Computed values

* cubic V7Ru (space group Im-3m, no. 229), vanadium-site manganese (next to 8 V), site fraction 1/28: r²SCAN+rVV10 DOS near EF (about ±0.4 eV) 1.170 states/eV per atom